Computed values

Ca4NiO6 (No. 167), V(O), in equilibrium with the phases into which the crystal would decompose by r²SCAN with HSE06 band edges (remark: further charges may be stable) → formation energy with the Fermi level at midgap 1.61 eV
SrAl2Se4 (No. 66), Si(Al), in the growth that favours it most by r²SCAN+rVV10 with HSE06 band edges (remark: further charges may be stable) → formation energy with the Fermi level at midgap 0.63 eV